Computed values

[r2SCAN meta-GGA] cubic GaP, Sn at the P position (SnP), net spin 2 μB at charge +1 and 1 μB at charge 0 (remark: the spin is unsure; this method missed its lab check): (+1/0) defect level above the top of the valence band = 0.09 eV, donor ionization energy (+1/0) = 1.76 eV; vs experimental value: GaP (F-43m): defect level below the conduction band 0.072 eV (for Sn, donor)
[HISS] α-Al2O3 (space group R-3c), interstitial W, net spin 0 μB at charge +6 and 1 μB at charge +5, in a metastable form at charge +5 (remark: the same atoms are lower as another defect; one charge is never the lowest (negative U); an unsure charge correction; this method missed its lab check): (+6/+5) defect level above the top of the valence band = 0.65 eV, (+6/+5) defect level below the bottom of the conduction band = 8.79 eV
[G₀W₀@r2SCAN + r2SCAN relaxation energies] Al7BN8 (space group Cm), Ti interstitial (Ti_{i}), an ordered alloy (remark: a lower state may be missing; less sure for a partly filled d or f shell; a charge may not be stable; the host's gap may be too narrow; not converged with the cell's size; not checked against measurements): (-1/-2) defect level above the top of the valence band = 4.04 eV
[HSE06 hybrid DFT] alpha-quartz GeO2 (space group P3121), Zr at the Ge position (ZrGe) (remark: less sure for a partly filled d or f shell; the carriers may be the host's own; a charge may not be stable; the host's gap may be too narrow): (+2/0) defect level above the top of the valence band = 0.65 eV
[HSE06 hybrid DFT] monoclinic HfO2 (space group P21/c), N on O's site next to a vacancy of O, on the O site with 4 Hf neighbours at a mean 2.20 Å and the O site with 4 Hf neighbours at a mean 2.20 Å, net spin 0 μB at charge -1 and 1 μB at charge -2, in a metastable form at charge -2 (remark: the pair isn't bound at some charges): (-1/-2) defect level above the top of the valence band = 5.65 eV, (-1/-2) defect level below the bottom of the conduction band = 0.07 eV
[HSE06 hybrid DFT] AlSb (space group F-43m), Li on Al's site (remark: spin-orbit coupling matters here, and is left out; may be too deep; a less sure level): (-1/-2) defect level above the top of the valence band = 0.59 eV, (-1/-2) defect level below the bottom of the conduction band = 1.17 eV
[DD-RSH-CAM] ZnTe (space group F-43m), Nb on Zn's site (remark: spin-orbit coupling matters here, and is left out; less sure for a partly filled d or f shell; a charge may not be stable): (-2/-3) defect level above the top of the valence band = 2.80 eV, (-2/-3) defect level below the bottom of the conduction band = 0.01 eV
[DD-RSH-CAM] ordered Mg0.25Zn0.75Se (space group P-43m), C interstitial (C_{i}), an ordered alloy (remark: a lower state may be missing; a charge may not be stable; this method missed its lab check): (-1/-2) defect level above the top of the valence band = 3.18 eV, (-1/-2) defect level below the bottom of the conduction band = 0.19 eV
[r2SCAN+rVV10 with HSE06 band edges] ordered Mg0.75Cd0.25Te (space group P-43m), Re at the Mg position (ReMg), an ordered alloy (remark: spin-orbit coupling matters here, and is left out; less sure for a partly filled d or f shell; the host's gap may be too narrow): (+2/+1) defect level above the top of the valence band = 0.62 eV, (+2/+1) defect level below the bottom of the conduction band = 2.13 eV
[HSE06 hybrid DFT] c-BP, Ir at the B position (IrB) (remark: spin-orbit coupling matters here, and is left out; less sure for a partly filled d or f shell): (+1/0) defect level above the top of the valence band = 0.81 eV, donor ionization energy (+1/0) = 1.15 eV, acceptor ionization energy (0/-1) = 1.84 eV, (0/-1) defect level below the bottom of the conduction band = 0.12 eV
[r2SCAN+rVV10 on r2SCAN geometries] additional cobalt atom in the amorphous As2Se3 matrix, mean over cells' lowest sites (remark: not checked against measurements; a learned potential made the glass; the guest binds to a flaw of the glass in some cells): (+2/+1) defect level above the top of the valence band = 0.13 eV, (+1/0) defect level above the top of the valence band = 0.38 eV, acceptor ionization energy (0/-1) = 0.81 eV
[r2SCAN meta-GGA] HfZrO4 (space group Pc), Al on Zr's site next to Ti on Hf's site, an ordered alloy, in its lowest form at each charge (remark: the pair may not be bound; not checked against measurements): (-2/-3) defect level above the top of the valence band = 4.33 eV, pressure coefficient of ε(-2/-3) − E_V = 19 meV/GPa, pressure coefficient of the (-2/-3) transition level relative to the conduction band, as depth below the CBM = -6 meV/GPa